compound; symmetry; case; theory; remark; result
Tm5Pb2Ge2 (311); Cmce, no. 64; -; r2SCAN; -; surface energy 1.23 J/m²
CuBe; P213, no. 198; -; r2SCAN; -; "shear modulus 25 GPa; Young's modulus 70 GPa"
CoScTe; F-43m, no. 216; -; Meep, on r2SCAN with the gap of HSE06; -; "wire-grid extinction ratio at 365 nm 53.2 dB; wire-grid transmittance at 365 nm 58 %"
La3SbO3; C2/c; -; r2SCAN; -; net moment 0.00 μB per atom
TiNbO3N; P21/c; gap: HSE06, wavelength: 248, period: 100, width: 30, height: 150; r2SCAN with the gap of HSE06, with independent particles; -; "film's refractive index n at 248 nm 3.15; film's extinction coefficient k at 248 nm 1.24"
ScHfPt2SnBi; P-4m2, no. 115; -; r2SCAN; -; energy of formation -1.06 eV per atom
CaTiTeO6 (10-11); P312, no. 149; -; r2SCAN; may be polar; surface energy 1.04 J/m²
NaCl-type ThP; -; spin-orbit: if heavy; the Boltzmann equation for a metal (on r2SCAN's electron-phonon coupling, with PBEsol's spin-orbit correction); -; "phonon-limited resistivity at 300 K in r2SCAN, with any correction for spin-orbit coupling 14.79 μΩ cm; phonon-limited resistivity at 300 K along the best direction in r2SCAN, with any correction for spin-orbit coupling 14.79 μΩ cm; ratio of the highest to the lowest resistivity by direction in r2SCAN, with any correction for spin-orbit coupling 1.00; mean free path of electrons at 300 K in r2SCAN, with any correction for spin-orbit coupling 8.3 nm; Drude lifetime of the electrons at 300 K in r2SCAN, with any correction for spin-orbit coupling 10.4 fs; resistivity at 300 K of a square wire 8 nm wide 24.4 μΩ cm"